Calculated properties

When a neutral Ir vacancy in La2MnIr3 [R-3m] (24-atom cell) is calculated with r²SCAN, the average outward movement of the atoms coordinating the defect site is 0.008 angstrom and the maximum atomic displacement in the host lattice is 0.168 angstrom.
When a neutral Mo vacancy (site 2 of 2) in Mo2VSe6 [Cm] (27-atom cell) is calculated with r²SCAN+rVV10, the average outward movement of the atoms coordinating the defect site is -0.114 angstrom and the maximum atomic displacement in the host lattice is 0.450 angstrom.
We ran r²SCAN on a neutral Li-on-Ti antisite in 3R-LiTiS2 [R-3m] (52-atom cell) and found that its average outward movement of the atoms coordinating the defect site is 0.055 angstrom and its maximum atomic displacement in the host lattice is 0.086 angstrom.
We ran r²SCAN on a neutral As vacancy (next to 3 Sc and 3 Y) in Y5Sc3As8 [R-3m] (32-atom cell) and found that its average outward movement of the atoms coordinating the defect site is 0.069 angstrom and its maximum atomic displacement in the host lattice is 0.095 angstrom.
We ran r²SCAN on a neutral Zr vacancy (site 1 of 5) in HfZr12Al3 [P4/mmm] (32-atom cell) and found that its average outward movement of the atoms coordinating the defect site is -0.029 angstrom and its maximum atomic displacement in the host lattice is 0.086 angstrom.
When a neutral selenium antisite on the cadmium site (Se_Cd) (site 2 of 3) in Cd3Zn2Se4Te [No. 8] (30 atoms/cell) is calculated with r²SCAN, the average outward movement of the atoms coordinating the defect site is 0.039 angstrom and the maximum atomic displacement in the host lattice is 0.273 angstrom.
When a neutral selenium antisite on the tantalum site (Se_Ta) in TaSe4 [No. 15] (30 atoms/cell) is calculated with r²SCAN, the average outward movement of the atoms coordinating the defect site is 0.214 angstrom and the maximum atomic displacement in the host lattice is 0.527 angstrom.
When a neutral zinc antisite on the aluminum site (Zn_Al) in Zn3Al [No. 123] (32 atoms/cell) is calculated with r²SCAN, the average outward movement of the atoms coordinating the defect site is -0.014 angstrom and the maximum atomic displacement in the host lattice is 0.033 angstrom.
When a neutral iridium monovacancy (V_Ir) in HfZrIr4Zn2 [No. 123] (32 atoms/cell) is calculated with r²SCAN, the average outward movement of the atoms coordinating the defect site is -0.071 angstrom and the maximum atomic displacement in the host lattice is 0.124 angstrom.
When a neutral chlorine monovacancy (V_Cl) in Y2GeCl2 [No. 166] (35 atoms/cell) is calculated with r²SCAN+D3(BJ), the average outward movement of the atoms coordinating the defect site is 0.163 angstrom and the maximum atomic displacement in the host lattice is 0.165 angstrom.
We ran r²SCAN on a neutral zinc monovacancy (V_Zn) (site 2 of 5) in ordered Mg0.375Zn0.625O [No. 160] (48 atoms/cell) and found that its average outward movement of the atoms coordinating the defect site is 0.247 angstrom and its maximum atomic displacement in the host lattice is 0.252 angstrom.
When a neutral gallium monovacancy (V_Ga) (next to 3 P and 1 S) in In2Ga3P3S3 [No. 6] (33 atoms/cell) is calculated with r²SCAN, the average outward movement of the atoms coordinating the defect site is -0.403 angstrom and the maximum atomic displacement in the host lattice is 1.379 angstrom.
When a neutral B vacancy in Pt5B2 [P-1] (28-atom cell) is calculated with r²SCAN, the average outward movement of the atoms coordinating the defect site is -0.068 angstrom and the maximum atomic displacement in the host lattice is 0.159 angstrom.
When a neutral francium monovacancy (V_Fr) in FrCoF3 [No. 194] (30 atoms/cell) is calculated with r²SCAN, the average outward movement of the atoms coordinating the defect site is 0.072 angstrom and the maximum atomic displacement in the host lattice is 0.100 angstrom.
We ran r²SCAN on a neutral cesium monovacancy (V_Cs) (site 2 of 2) in ordered Cs0.75K0.25Cl [No. 65] (32 atoms/cell) and found that its average outward movement of the atoms coordinating the defect site is 0.105 angstrom and its maximum atomic displacement in the host lattice is 0.128 angstrom.
When a neutral Hf vacancy (site 3 of 4) in Hf4S3Se3Te2 [P3m1] (36-atom cell) is calculated with r²SCAN+D3(BJ), the average outward movement of the atoms coordinating the defect site is 0.167 angstrom and the maximum atomic displacement in the host lattice is 0.771 angstrom.